DFT results

Calculations on HBr/RuO2(110), clean surface (coverage 0.85 per nm², reacted: split into Br (on Ru) and H (on O), 1 Br-H bond opened) with rev-vdW-DF2 yield a minimum Br-Ru distance between adsorbate Br and surface Ru of 2.49 Å.